[DFT-r2SCAN] La1 Y3 (Cmcm): interstitial electron count per f.u. = 0.19
[r2SCAN+rVV10] Ac1 I6 Li2 Rb1 (R-3): average Bader charge of Rb = 0.85 e, average Bader charge of Li = 0.91 e, average Bader charge of Ac = 2.06 e, average Bader charge of I = -0.79 e
[DFT-r2SCAN] Ga1 Ni1 Ti1 (P-6m2): average Bader charge of Ti = 1.33 e, average Bader charge of Ni = -0.82 e, average Bader charge of Ga = -0.51 e
[DFT-r2SCAN] Al5 Hf1 Pd4 (P4/mmm): shear modulus μ = 62.5 GPa, tensile modulus = 165 GPa, ν = 0.32, mass density = 8.15 g/cc, bulk modulus B = 156 GPa, elastic anisotropy index Aᵁ = 1.3
[DFT-r2SCAN] La2SnGe2 (P4/mbm): formation energy = -0.87 eV per atom
[r2SCAN+rVV10] Be1 Br4 Li2 (I-42m): electron effective mass for density of states calculations = 0.38 m_e, effective DOS N_c (T = 300 K) = 6e+18 cm^-3, energy difference between the first and second conduction bands = 0.28 eV, m_h* = 4.1 m_e, DOS effective mass m*_DOS (holes) = 9.5 m_e, VB effective density of states at 300 K = 7.4e+20 cm^-3
[DFT-r2SCAN] Rh2 Si2 Tb1 (I4/mmm): bulk modulus B = 166 GPa
[r2SCAN+rVV10] C7H9Cl2GaN (C2/m): E_above_hull = 115 meV/atom, atomization energy per atom = 4.56 eV per atom, mass density = 1.75 g/cc
[r2SCAN+rVV10] Bi2 Ca1 Ga1 (P4/mmm): Drude plasma frequency = 6.65 eV, rms electron group velocity at E_F = 11.1 ×10⁵ m/s, ρ_0 × λ = 13.1 ×10⁻¹⁶ Ω m², minimum plasma frequency = 4.21 eV, highest plasma frequency ω_p in any direction = 7.58 eV, product of bulk resistivity and mean free path (ρ_0λ) along the optimal axis = 10.6 ×10⁻¹⁶ Ω m²
[DFT-r2SCAN] La2Ni16Ga (R3m): Drude plasma frequency = 2.50 eV, rms electron group velocity at E_F = 1.73 ×10⁵ m/s, ρ_0 × λ = 18.3 ×10⁻¹⁶ Ω m², minimum plasma frequency = 2.29 eV, highest plasma frequency ω_p in any direction = 2.60 eV, product of bulk resistivity and mean free path (ρ_0λ) along the optimal axis = 17.4 ×10⁻¹⁶ Ω m²
[DFT-r2SCAN] Al1 Ga2 Ti9 (P4/mmm): relative change in magnetic moment per unit volumetric strain, (dM/M)/(dV/V) = 6.15, bulk modulus B = 111 GPa
[DFT-r2SCAN] LaNiIrSnP (P4/nmm): bulk modulus B = 145 GPa
[DFT-r2SCAN] La5RuPb3 (P63/mcm): average interband ε₂ between 800 and 2500 nm = 31
[DFT-r2SCAN] GaCr3N2 (Cmcm): Drude plasma frequency = 2.42 eV, rms electron group velocity at E_F = 2.72 ×10⁵ m/s, ρ_0 × λ = 26.3 ×10⁻¹⁶ Ω m², minimum plasma frequency = 1.31 eV, highest plasma frequency ω_p in any direction = 3.37 eV, product of bulk resistivity and mean free path (ρ_0λ) along the optimal axis = 15.7 ×10⁻¹⁶ Ω m²
[DFT-r2SCAN] Ga1 Ge4 Pt3 Sr2 (P-4m2): 4s orbital population per Ge atom (occupied states) = 1.5, mean energy of the filled germanium 4s states measured from the Fermi level = -8.91 eV, 4p orbital population per Ge atom (occupied states) = 3.0, mean energy of the filled germanium 4p states measured from the Fermi level = -3.53 eV
[r2SCAN+rVV10] C16H14Cu2I2S2 (P-1): average Bader charge of Cu = 0.40 e, average Bader charge of C = -0.06 e, average Bader charge of H = 0.07 e, average Bader charge of S = 0.06 e, average Bader charge of I = -0.43 e